Simulation summary

Y2CuGa3 [P3m1]
functional: r²SCAN
ΔEf: -0.7 eV per atom

LuNiBN [P4/nmm]
functional: r²SCAN
ΔEf: -1.2 eV per atom

trigonal Rb2GeF6
functional: HSE
ΔEf: -2.9 eV per atom

Zr5OsSn2 [I4/mcm]
functional: r²SCAN+rVV10
ΔEf: -0.6 eV per atom

tetragonal RhIn2 [#123]
functional: r²SCAN
ΔEf: -0.4 eV per atom

monoclinic In6Te2Se7 [#8]
functional: r²SCAN+rVV10
ΔEf: -0.6 eV per atom

Ni5Be3Si4 [R-3m]
functional: r²SCAN
ΔEf: -0.4 eV per atom

tetragonal Li2CuAl2 [#141]
functional: GGA-PBE
ΔEf: -0.1 eV per atom

pyrochlore Sm2Ti2O7
functional: r²SCAN
ΔEf: -3.6 eV per atom

Cs2Au3Hg [Pmma]
functional: r²SCAN+rVV10
ΔEf: -0.3 eV per atom

Li2PtH2 [I4/mmm]
functional: r²SCAN+D4
ΔEf: -0.6 eV per atom

antiperovskite Sc3SnC
functional: r²SCAN+rVV10
ΔEf: -0.9 eV per atom

triclinic CsNb3S6 [#1]
functional: r²SCAN
ΔEf: -1.4 eV per atom

claudetite II (As2O3)
functional: HSE06+D3
ΔEf: -1.2 eV per atom
experiment: formation enthalpy -1309.6 kJ/mol for As4O6 (monoclinic, 298 K)

rhombohedral ScTcC2 [#166]
functional: r²SCAN
ΔEf: -0.2 eV per atom

GaGeSbO6 [P42nm]
functional: HSE
ΔEf: -1.7 eV per atom

Hg3(SO4)S2 [R3m]
functional: rev-vdW-DF2
ΔEf: -0.7 eV per atom

tetragonal SrZnSbF [#129]
functional: r²SCAN+rVV10
ΔEf: -2.0 eV per atom

triclinic Ag2ScGaF12 [#2]
functional: r²SCAN+rVV10
ΔEf: -2.4 eV per atom

LaNiBe4 [P-6m2]
functional: r²SCAN+rVV10
ΔEf: 0.0 eV per atom

orthorhombic Na2GeO3 [#36]
functional: r²SCAN
ΔEf: -1.9 eV per atom

tetragonal GaAl4GeSb4 [#82]
functional: r²SCAN
ΔEf: -0.2 eV per atom

cubic SrIn [#221]
functional: r²SCAN
ΔEf: -0.5 eV per atom

W2MoMnB4 [Pmm2]
functional: r²SCAN
ΔEf: -0.4 eV per atom